Calculated properties

With PBE, we obtain for InSc3Al2N6 [P3m1] (on the lattice of InGa3Al2N6) a directionally averaged hole effective mass (harmonic mean) of 0.664 m_0.